Simulation summary

crystal; case; method; remark; segregation energy from a substitutional site in bulk IrAl (negative if bound) (most stable site) [eV]
substitutional S on the Al site at the Σ3 (111)[11̄0] symmetric tilt grain boundary of CsCl-type IrAl; areal solute density 1/0.62 nm⁻²; DFT-r2SCAN; not checked against measurements; -2.22